gaseous Ge(hmds) (name: (bis(trimethylsilyl)amido)germanium) was studied in binary-encounter-Bethe (BEB) theory on Hartree-Fock orbitals with an ωB97M-V threshold (remark: not checked against measurements), where its maximum total ionisation cross section by electron impact equals 29.1 Å² and its electron energy at the ionization cross section maximum equals 68 eV.

Within binary-encounter-Bethe (BEB) theory on Hartree-Fock orbitals with an ωB97M-V threshold, gaseous ZnMe(GeH3) (name: (germyl)(methyl)zinc) (remark: not checked against measurements) is found to have a maximum total ionisation cross section by electron impact of 10.7 Å² and an electron energy at the ionization cross section maximum of 66 eV.

Within binary-encounter-Bethe (BEB) theory on Hartree-Fock orbitals with an ωB97M-V threshold, gaseous RhCp(cod) (name: (1,5-cyclooctadiene)(cyclopentadienyl)rhodium) (remark: not checked against measurements; Hartree-Fock's electronic state may differ from DFT's) is found to have a maximum total ionisation cross section by electron impact of 35.5 Å² and an electron energy at the ionization cross section maximum of 75 eV.

gaseous MnMe2 (name: dimethylmanganese) was studied in binary-encounter-Bethe (BEB) theory on Hartree-Fock orbitals with an ωB97M-V threshold (remark: not checked against measurements; its ionization threshold is unsure; Hartree-Fock's electronic state may differ from DFT's), where its maximum total ionisation cross section by electron impact equals 9.81 Å² and its electron energy at the ionization cross section maximum equals 72 eV.

Within binary-encounter-Bethe (BEB) theory on Hartree-Fock orbitals with an ωB97M-V threshold, gaseous TiF2(NMe2) (name: (dimethylamido)difluorotitanium) (remark: not checked against measurements; Hartree-Fock's electronic state may differ from DFT's) is found to have a maximum total ionisation cross section by electron impact of 12.1 Å² and an electron energy at the ionization cross section maximum of 92 eV.

gaseous Si(OH)(OtBu)2 (name: bis(tert-butoxo)(hydroxo)silicon) was studied in binary-encounter-Bethe (BEB) theory on Hartree-Fock orbitals with an ωB97M-V threshold (remark: not checked against measurements), where its maximum total ionisation cross section by electron impact equals 27.6 Å² and its electron energy at the ionization cross section maximum equals 80 eV.

gaseous AlH3(NCMe) (name: (acetonitrile)trihydridoaluminium) was studied in binary-encounter-Bethe (BEB) theory on Hartree-Fock orbitals with an ωB97M-V threshold (remark: not checked against measurements), where its maximum total ionisation cross section by electron impact equals 10.5 Å² and its electron energy at the ionization cross section maximum equals 65 eV.

Within binary-encounter-Bethe (BEB) theory on Hartree-Fock orbitals with an ωB97M-V threshold, gaseous Al(NH3) (name: amminealuminium) (remark: not checked against measurements; a structure keeps a stray imaginary mode) is found to have a maximum total ionisation cross section by electron impact of 9.45 Å² and an electron energy at the ionization cross section maximum of 40 eV.